DFT results

| Compound | Symmetry | System | Functional | Result |
|---|---|---|---|---|
| BiNO4 | Aem2, No. 39 | - | MACE-MPA-0+D3(BJ) (machine-learned potential) | shear modulus (Hill average) 18.06 GPa; Young's modulus (Hill average) 46.62 GPa; Poisson's ratio (Hill average) 0.291 |
| Ba4SSe3 | R-3m | (11-20) surface, 9.2 Å film | DFT-PBEsol | ionization energy 3.95 eV |